DFT results

DFT (r2SCAN) run on an O vacancy near the interface of amorphous Al2O3 on amorphous In3GaZn2O8, 2.3 Å into the amorphous In3GaZn2O8 from interface 1, at a site bonded to 2 Ga + 1 Zn, Fermi level at the VBM of amorphous In3GaZn2O8, against O2 molecules (remark: one site in one model; not checked against measurements) finished: E^f (q = 0) = 3.79 eV